When the reaction CH3OH* → CH3* + OH* on Ru(0001) precovered with 1.3 (EtCp) per nm² (1.59 nm² cell) is calculated with RPBE//rev-vdW-DF2 (remark: only an estimate, as no saddle converged), the reaction barrier measured from the adsorbed reactant is 1.71 eV, the reverse barrier referenced to the products adsorbed separately is 2.13 eV and the ETS relative to the gas-phase reactant is 1.69 eV. When the reaction SiH3SiHSiH3* → SiH3SiH* + SiH3* on Si-terminated ZrSi2(021) (axes c < a < b) is calculated with r2SCAN+rVV10//rev-vdW-DF2 (remark: the same calculation in rev-vdW-DF2 missed its lab check; an earlier saddle may be higher), the reaction barrier measured from the adsorbed reactant is 0.42 eV. When loss of one H atom from adsorbed CH₂NH₂ to the surface, forming CH₂NH* and H*, on Si-terminated WSi₂(112) in the tetragonal phase is calculated with RPBE//rev-vdW-DF2, the reaction barrier measured from the adsorbed reactant is 1.11 eV. We ran rev-vdW-DF2 on SiClCH₃* → SiCH₃* + Cl* on Mo(110) (remark: this method missed its lab check; the saddle is mainly another motion than the bond's breaking) and found that its reaction barrier measured from the adsorbed reactant is 0.00 eV. We ran RPBE//rev-vdW-DF2 on the dissociation step Mo(NH)(PF₃)₂(ad) → Mo(PF₃)₂(ad) + NH(ad) on β-Mo₂N(001) with mixed Mo/N termination and found that its reaction barrier measured from the adsorbed reactant is 0.86 eV. We ran optB88-vdW//rev-vdW-DF2 on the reaction WF* → W* + F* on W(110) (remark: the same calculation in rev-vdW-DF2 missed its lab check) and found that its reaction barrier measured from the adsorbed reactant is 0.93 eV. We ran r2SCAN+rVV10//rev-vdW-DF2 on dissociation of adsorbed CH₃CH(CH₃)NCHCNC(CH₂)CH₃ into adsorbed CH₃CH(CH₂)NCHCNC(CH₂)CH₃ and an adsorbed H atom on Ni-terminated δ-Ni₂Si(100) (axes b < a < c) (remark: the same calculation in rev-vdW-DF2 missed its lab check) and found that its reaction barrier measured from the adsorbed reactant is 0.79 eV. When Co(CO)₂(NO)(ads) → Co(CO)₂(ads) + NO(ads) on mixed-terminated (Al/Co) CoAl(110) is calculated with RPBE//rev-vdW-DF2, the reaction barrier measured from the adsorbed reactant is 0.99 eV. When the reaction AlH(Me-amd)* → AlH* + Me-amd* on Al-terminated RuAl(100) (Me-amd: N,N'-dimethylacetamidinate) is calculated with RPBE//rev-vdW-DF2, the reaction barrier measured from the adsorbed reactant is 0.15 eV. When CH₃CH* -> CH₃C* + H* on IrSi(011) with Si termination, in the b < a < c setting is calculated with rev-vdW-DF2 (remark: this method missed its lab check), the reaction barrier measured from the adsorbed reactant is 1.13 eV. When CHOH(ads) → CH(ads) + OH(ads) on mixed-terminated (Al/Sc) Al₃Sc(111) is calculated with optB88-vdW//rev-vdW-DF2 (remark: the same calculation in rev-vdW-DF2 missed its lab check), the reaction barrier measured from the adsorbed reactant is 0.32 eV. We ran optB88-vdW//rev-vdW-DF2 on the reaction CH3I* → CH3* + I* on Al/Ir-terminated IrAl(110) (remark: the same calculation in rev-vdW-DF2 missed its lab check) and found that its reaction barrier measured from the adsorbed reactant is 0.83 eV and its ETS relative to the gas-phase reactant is -0.06 eV. We ran optB88-vdW//rev-vdW-DF2 on CH₃CH(CH₃)NCH(ads) → CH₃C(CH₃)NCH(ads) + H(ads) on Si-terminated CoSi₂(111) (remark: the same calculation in rev-vdW-DF2 missed its lab check) and found that its reaction barrier measured from the adsorbed reactant is 1.09 eV. When the surface reaction Al(N(CH₃)₂)F₂(ads) → AlF₂(ads) + N(CH₃)₂(ads) on NiAl(110), Al/Ni-terminated is calculated with optB88-vdW//rev-vdW-DF2 (remark: the same calculation in rev-vdW-DF2 missed its lab check), the reaction barrier measured from the adsorbed reactant is 0.99 eV and the ETS relative to the gas-phase reactant is -1.38 eV. We ran r2SCAN+rVV10//rev-vdW-DF2 on AlCl₂F(ads) → AlClF(ads) + Cl(ads) on Al-terminated Al₃Ti(110) (remark: the same calculation in rev-vdW-DF2 missed its lab check) and found that its reaction barrier measured from the adsorbed reactant is 0.35 eV and its ETS relative to the gas-phase reactant is -1.94 eV. When OSiO* dissociation to SiO* + O* on the NiSi(111) surface exposing both Ni and Si is calculated with RPBE//rev-vdW-DF2 (remark: the barrier may be too low, as DFT didn't follow the whole path), the reaction barrier measured from the adsorbed reactant is 0.43 eV. We ran r2SCAN+rVV10//rev-vdW-DF2 on the reaction SiH2Br2* → SiHBr2* + H* on Si-terminated hexagonal MoSi2(10-11) (remark: the same calculation in rev-vdW-DF2 missed its lab check; the saddle is mainly another motion than the bond's breaking; further bonds break past the saddle) and found that its reaction barrier measured from the adsorbed reactant is 0.24 eV and its ETS relative to the gas-phase reactant is -0.25 eV. We ran RPBE//rev-vdW-DF2 on the reaction Rh(Me-amd)* → Rh* + Me-amd* on Al/Rh-terminated RhAl(110) (Me-amd: N,N'-dimethylacetamidinate) and found that its reaction barrier measured from the adsorbed reactant is 0.07 eV. When the reaction CCCC* → 2 C2* on Al-terminated γ-TiAl(110) is calculated with rev-vdW-DF2 (remark: this method missed its lab check), the reaction barrier measured from the adsorbed reactant is 0.77 eV. We ran optB88-vdW//rev-vdW-DF2 on H–H bond breaking (H₂* → 2 H*) on Rh(111) at an acac precoverage of 1.3 per nm² (1.57 nm² cell, acac: acetylacetonate) (remark: the same calculation in rev-vdW-DF2 missed its lab check on clean surfaces' barriers; it may split as it lands) and found that its reaction barrier measured from the adsorbed reactant is 0.04 eV. We ran optB88-vdW//rev-vdW-DF2 on Al(CH₃)Cl* → Al(CH₃)* + Cl* on the Al-terminated θ-CuAl₂(001) surface (remark: the same calculation in rev-vdW-DF2 missed its lab check) and found that its reaction barrier measured from the adsorbed reactant is 0.45 eV. When CH₃CH₂CH₂* → CH₃CH₂CH* + H* on Ir(211) is calculated with optB88-vdW//rev-vdW-DF2 (remark: the same calculation in rev-vdW-DF2 missed its lab check), the reaction barrier measured from the adsorbed reactant is 0.12 eV. We ran optB88-vdW//rev-vdW-DF2 on SiH₂Cl₂* dissociation to SiH₂Cl* and Cl* on C54-phase TiSi₂(131) with mixed Si/Ti termination (indexed with a < b < c) (remark: the same calculation in rev-vdW-DF2 missed its lab check; it probably has a faster way to split) and found that its reaction barrier measured from the adsorbed reactant is 0.31 eV and its ETS relative to the gas-phase reactant is -1.27 eV. When CH₃NCH* dissociation to CH₃NC* + H* on the CoSi(100) surface exposing both Co and Si is calculated with r2SCAN+rVV10//rev-vdW-DF2 (remark: the same calculation in rev-vdW-DF2 missed its lab check; the slab's lower magnetic state isn't used), the reaction barrier measured from the adsorbed reactant is 0.99 eV.